Simulation summary

r2SCAN run on RbMn2AsPo [Cmcm] finished: maximum magnetic moment on an individual atom = 4.08 μ_B, saturation magnetic polarisation J_s = 0.00 T, ferromagnetic stabilization energy relative to the lowest competing magnetic order = -361 meV per magnetic atom